Simulation summary

According to DFT-PBE, magnesium germanium nitride in P3m1 has a bulk modulus B of 127 GPa.